Computed values

monoclinic ZrHfO4 [C2/m, no. 12]; PBE; computed bandgap energy: 3.48 eV
cubic Co3Rh2La8 [Pm-3m, no. 221]; PBE; formation energy: -0.19 eV/atom
orthorhombic GeSi2O6 [C222, no. 21], uniaxially strained by -0.5% along [001]; PBE; electron band mass: 0.55 m₀
orthorhombic Ga3P2As [Imm2, no. 44]; HSE06@PBE; computed direct gap Eg,dir: 2.218 eV